First-principles data

Calculations on CsLiAu2S2 (C2/m) with rev-vdW-DF2 (remark: doubtful: it includes the strain energy of another functional's geometry) yield an energy of mixing ΔE_mix (reference states: CsLi3S2 and CsAu3S2, both in space group P-3m1) of -77.70 meV/atom.